Calculated properties

orthorhombic WMo6 [Fmmm] by GGA-PBEsol → V/N 15.4 Å^3/atom
monoclinic ZrWSe4 [P2/m] by optB88-vdW → V/N 23.4 Å^3/atom